First-principles data

We ran transition-state theory on rev-vdW-DF2//r²SCAN+rVV10 (no better than guessing on published processes) on the initial uptake of bis(ethylcyclopentadienyl)ruthenium after the inhibitor ethanol (100 Pa; a layer with a one-molecule gap in each cell wherever it stays) on Mo(110) (bare) versus SiOCH, represented by methylated amorphous SiO2 with 2.8 Si–CH3 and 1.4 OH per nm² (gas-phase precursor at a pressure of 10 Pa) (remark: this method missed its lab check on sticking probabilities; first steps on ideal surfaces, not a film's selectivity; one patch of a glass that a learned potential made; the slab may have a lower form; this approach missed its lab check on selectivity; uptake on Mo(110) is rough; uptake on SiOCH is rough) and found that its log10 of the uptake rate on Mo(110) over that on SiOCH (250 °C) is 8.6 and its log10 of the uptake rate on Mo(110) over that on SiOCH (350 °C) is 6.5.

When an interstitial Ti atom in m-HfO2 (charge +2, atom: Hf with 7 O at 2.07 to 2.25 Å and 1 Ti at 2.53 Å, 2.5 Å from the defect) is calculated with r²SCAN ΔSCF (remark: such values missed their lab check, which had only other elements; the ground state's spin is unsure; the frozen core may make Hf's shifts 10 to 20% too large; less sure, as charge may have moved towards the hole), the core-level Hf 4f binding-energy shift (relative to the perfect crystal) is -0.43 eV and the final-state (screening) part of the Hf 4f shift (relative to the perfect crystal) is -0.49 eV.

We ran PBE0-D3(BJ) on gaseous TiBr3 and found that its dipole moment is 0.01 D, its HOMO energy is -7.65 eV, its theoretical HOMO-LUMO gap is 4.44 eV, its zero-point energy is 7.3 kJ/mol and its standard entropy at 298 K is 362 J/(mol K).

We ran DFT-r2SCAN on an O atom (bonded to 2 Ga; 1.75 Å from the defect) at interstitial H (charge -1; as a hydroxyl; nearest metals Zn at 2.5 Å, Ga at 2.5 Å, Ga at 2.6 Å, Ga at 2.8 Å and Ga at 3.2 Å) in amorphous indium gallium zinc oxide with an atomic ratio of In:Ga:Zn = 2:3:1 (remark: such values missed their lab check; a learned potential made the glass; metals trap two of the electrons, and in HSE06 such forms are almost never as stable as charge +1) and found that its quadrupole coupling C_Q of ¹⁷O is -6.07 MHz and its field-gradient asymmetry η is 0.66.

We ran r²SCAN-D4//ωB97X-D3(BJ) on the gas-phase dissociative ionization e⁻ + InBr3(SMe2) → InBr2(SMe2) + Br⁺ + 2 e⁻ (remark: not checked against measurements) and found that its thermochemical threshold energy at 0 K is 15.19 eV.

When the etch step *AsH2 + *AsH → *As + AsH3(g) (AsH3 forming from AsH2 and a neighbouring AsH; once the site has reacted with 3 HF) on bare In0.5Ga0.5As(110) (1.46 nm² cell) is calculated with RPBE//r²SCAN+rVV10 (remark: not checked against measurements; a higher saddle may lie on the way; the alloy is an ordered stand-in; the initial surface may have a lower form; the saddle covers only a later part of the step), the activation barrier is 0.71 eV.

When bis(ethylcyclopentadienyl)ruthenium adsorbed on a full inhibitor layer of acetylacetone (enol) (bound by Hacac + OH* → C5H7O2* + H2O; 2.8 per nm²) on model native oxide of Cu: Cu2O(100), bridging OH coverage 5.6 per nm² (A = 1.43 nm² per cell) is calculated with optB88-vdW//r²SCAN+rVV10 (remark: not checked against measurements), the molecular adsorption energy (negative if bound) is -0.83 eV.

We ran DFT-HSE06 on a Mo substitutional in Ge-I (spin magnetic moments of 2 and 1 μB in charge states 0 and -1, respectively) (remark: the spin is unsure; such barriers missed their lab check, and real ones can be far lower) and found that its classical capture barrier from the configuration-coordinate curves (electron capture at charge 0) is 0.00 eV, its Marcus capture barrier (electron capture at charge 0) is 0.00 eV, its classical capture barrier from the configuration-coordinate curves (hole capture at charge -1) is 2.02 eV and its Marcus capture barrier (hole capture at charge -1) is 1.63 eV.

We ran B2GP-PLYP-D3(BJ)//ωB97X-D3(BJ) on the gas-phase ion-pair formation e⁻ + Ru(C4H6)(CO)3 → Ru(CO)3⁻ + 1,3-C4H6⁺ + e⁻ (ligand: butadiene) (remark: not checked against measurements) and found that its thermochemical threshold energy at 0 K is 9.71 eV.

When the thermal ALD cycle Ru(Me-amd)2(CO)2 / purge / Si2H6 / purge for Ru on Ru(0001) (doses: 10 Pa for 2 s then 100 Pa for 10 s, with 5 s purges, Me-amd: N,N'-dimethylacetamidinate) is calculated with a mean-field microkinetic model on rev-vdW-DF2 (worse than guessing on published processes) (remark: this model missed its lab check; the model has no sink for the precursor's carbon, so any that stays limits growth; no growth of Ru, with solid SiC favoured; that may be false, as this functional puts deposition too far uphill), the net Ru growth per cycle (200 °C) is 0.00 atoms/nm², the net Ru growth per cycle (300 °C) is 0.00 atoms/nm² and the net Ru growth per cycle (400 °C) is 0.00 atoms/nm².

We ran r²SCAN + one-dimensional multiphonon theory with HSE06 coupling on Ti replacing Si in β-N4Si3 (space group P63/m) (spin magnetic moments of 1 and 2 μB in charge states -1 and -2, respectively) (remark: other routes probably dominate; depends on where the coupling is taken; such values missed their lab check badly, and real capture can be far faster) and found that its direct multiphonon capture cross-section at 300 K (electron capture at charge -1) is 4.4e-21 cm².

When the reaction SiFCH3* → SiCH3* + F* on Si-terminated MnP-type RhSi(011) (axes b < a < c) is calculated with optB88-vdW//rev-vdW-DF2 (remark: the same calculation in rev-vdW-DF2 missed its lab check), the activation barrier from the adsorbed reactant is 0.39 eV.

When gaseous Ga(OH)3 (name: trihydroxogallium) is calculated with CCSD(T)//ωB97X-D3(BJ) (remark: not checked against measurements), the vertical ionization energy is 11.90 eV, the adiabatic ionization energy is 11.11 eV, the adiabatic electron affinity is 0.52 eV and the anion vertical detachment energy is 1.96 eV.

When SnO2 (P42/mnm) with W on 6.25% of the Sn sites (1.7×10²¹ cm⁻³) (periodic array of neutral dopants, at the undoped r2SCAN lattice, no spin-orbit coupling) is calculated with DFT-r2SCAN (remark: not checked against measurements; dopant states pin the Fermi level, so the carrier count is an estimate), the spectral weight kept by the unfolded band (conduction band, at the level that 0.5 electrons per dopant would reach) is 80 %, the share of the band on W (conduction band, at the level that 0.5 electrons per dopant would reach) is 6.9 % and the share of the band on the replaced atom before doping (conduction band, at the level that 0.5 electrons per dopant would reach) is 3.3 %.

When MnP-type PRu is calculated with rev-vdW-DF2 (remark: not checked against measurements; has imaginary modes), the energy of formation (from solid Ru and black phosphorus) is -0.55 eV/atom.

We ran RPBE//r²SCAN+rVV10 on the reaction O-SiMe2(NMe2)* + H2O2 → O-SiMe2(OOH)* + HNMe2 (co-reactant's ligand exchange; following O-H* + SiMe2(NMe2)2 → O-SiMe2(NMe2)* + HNMe2; the grafted Si is bonded to one O of the surface) on hydroxylated (101) surface of α-cristobalite SiO2, 4.9 OH nm⁻², all single silanols (A = 1.63 nm² per surface cell) (remark: r2SCAN+rVV10 missed its lab check on barriers; a higher saddle may lie on the way; a lower path may exist) and found that its activation barrier (from the adsorbed state) is 1.23 eV, its transition-state energy (relative to the separated reactants) is 0.96 eV, its reverse barrier (from the adsorbed products) is 1.92 eV and its overall barrier (largest rise from any state to a later one, desorption included) is 1.23 eV.